Simulation summary

## gas-phase oxidative addition Ir(MeCp) + SiHCl3 → IrH(SiCl3)(MeCp)
collision theory for hard spheres 5 Å across results
remark: not checked against measurements; no saddle was found, and the real rate may be far lower; needs a change of spin, so may be far slower; may be far slower at low pressure
log10 of an upper bound on the rate constant in cm³ molecule⁻¹ s⁻¹ (100 °C, singlet path, high-pressure limit): -9.6
log10 of an upper bound on the rate constant in cm³ molecule⁻¹ s⁻¹ (200 °C, singlet path, high-pressure limit): -9.6
log10 of an upper bound on the rate constant in cm³ molecule⁻¹ s⁻¹ (300 °C, singlet path, high-pressure limit): -9.5
log10 of an upper bound on the rate constant in cm³ molecule⁻¹ s⁻¹ (400 °C, singlet path, high-pressure limit): -9.5

## hydrogen interstitial defect in a-In-W-O, In/W = 5/1, mean over sites
HSE06 results
remark: a learned potential made the glass; probably too shallow; leaves out levels buried in the valence band, so may be too shallow
filled Kohn-Sham level of H relative to the conduction band minimum (charge -1): -2.49 eV

## reaction Hf(MeCp)2(NH2)* → Hf(MeCp)2* + NH2* on Hf/N-terminated HfN(100)
optB88-vdW//rev-vdW-DF2 results
remark: this method puts whole depositions too far uphill
reaction energy (each species adsorbed separately): 0.45 eV

## HBr adsorbed on GaN(10-10), with one OH on each top Ga and one H on each top N, coverage 1.01 per nm², intact
r²SCAN+rVV10 results
remark: not checked against measurements; at best metastable, as a reacted form is lower in r2SCAN+rVV10
adsorption energy (negative if bound): -0.32 eV

## Cl_O defect in a-In-Ga-O (In/Ga = 2/1), mean over sites
HSE06 results
remark: a learned potential made the glass; not checked against measurements; only 4 of 8 sites gave a value; the sites that gave a value needn't be typical; some of the neutral vacancies are shallow in r2SCAN, and may ionise in a larger cell
Fermi level, counted upwards from the conduction band minimum, at which the ion takes two electrons and parts into a neutral O vacancy and a distant ion (charge +1): 0.76 eV

## non-crystalline Si₂N₂O, reaction Si-O + CH3OH → Si-OCH3 + H-O of one molecule with one Si-O bond, at one 1.64 Å bond picked as typical, with the attacked Si bonded to 1 O and 3 N, and the leaving O to 2 Si at an angle of 114° to the bond
r²SCAN on r²SCAN+rVV10 geometries results
remark: not checked against measurements; a learned potential made the glass; other bonds change too
energy of the molecule beside the bond before it reacts (relative to the free gas and the empty glass): 1.99 eV

## AlNi (Pm3̄m, no. 221), vacancy-mediated calcium diffusion, on Al's site, paired with a vacancy of Al
optB86b-vdW on r²SCAN geometries results
remark: not checked against measurements; activation energies built on it missed their lab check
migration barrier (in all three dimensions): 2.14 eV
top of the highest hop in which the guest moves (above the lowest guest-vacancy pair): 2.14 eV

## aqueous-phase oxidation of AlCl₂(H₂O)-AsH₂ (a model cluster for AlAs) with Br₂ at the Al-As bond, 3 further explicit waters, etchant at 1 mol/L, multistep oxidation
r²SCAN-D4/SMD//B3LYP-D4 results
remark: this method missed its lab check; no saddle was found, so a constrained structure stands in for it; includes the metal's uptake of water; the metal may hold too few waters
Gibbs energy of the first transition state relative to the separated reactants (As-Br forms and Br-Br breaks, 25 °C): -14.2 kJ/mol